1. Si(100)-(2×1), with one H on each dimer atom, etch step (*Ge)(*Si)(*SiH)SiH + HCl(g) → (*Si)(*SiH)SiHCl + *GeH (HCl breaking the Si-Ge back bond; Ge in place of one of the site's Si neighbours), 1.18 nm² cell: rev-vdW-DF2//r2SCAN+rVV10 (remark: r2SCAN+rVV10 missed its lab check on barriers; a lower path may exist) intrinsic activation energy (relative to the adsorbed reactant) 1.26 eV, transition-state energy relative to the separated reactants 1.08 eV, E_b,rev 1.13 eV, effective barrier, defined as the largest rise from any state to a later state 1.26 eV
2. a-Si3N4 with an areal density of 4.3 per nm² for NH2 and 4.3 per nm² for NH, reaction C2H5S2* + H* → ethanedithiol at a full inhibitor layer of 1,2-ethanedithiol (bound by ethanedithiol + NH2* → C2H5S2* + NH3; 3.4 per nm²), 1.16 nm² surface unit cell: rev-vdW-DF2//r2SCAN+rVV10 (remark: r2SCAN+rVV10 missed its lab check on layers' densities and losses; a lower path may exist; its edge-sharing tetrahedra may be unusually reactive; one patch of a glass that a learned potential made; the products lie above the transition state; the reference surface relaxed to a lower form; the slab has a lower form) energy barrier to reaction 2.24 eV
3. hydroxylated α-Al2O3(0001), with 15.3 bridging OH per nm², reaction O-H* + CoCp2 → O-Co(C5H5)* + CpH (first ligand exchange), 1.37 nm² cell: r2SCAN+rVV10 (remark: this method missed its lab check on barriers; a higher saddle may lie on the way; a lower path may exist; a spin crossing wasn't calculated; its electronic state is in doubt; the path was followed in a higher electronic state) activation barrier from the adsorbed state 2.43 eV, transition-state energy relative to the separated reactants 1.66 eV, reverse activation energy from the adsorbed products 0.56 eV
4. fluorinated monoclinic HfO2(-111) surface at a F coverage of 18.3 nm⁻², ligand transfer F* + Al(CH3)3 → CH3* + AlF(CH3)2, which hands CH3 to a top Hf atom (originally bonded to 5 F and 3 O), surface unit cell of 1.31 nm²: RPBE//r2SCAN+rVV10 (remark: r2SCAN+rVV10 missed its lab check on barriers; a higher saddle may lie on the way; the starting site has a lower form; the surface is metastable, as it has a lower form) intrinsic activation energy (relative to the adsorbed reactant) 0.60 eV, transition-state energy relative to the separated reactants 0.70 eV, reverse activation energy from the adsorbed products 1.47 eV, highest overall barrier between any state and a later state, with the desorption step counted 1.17 eV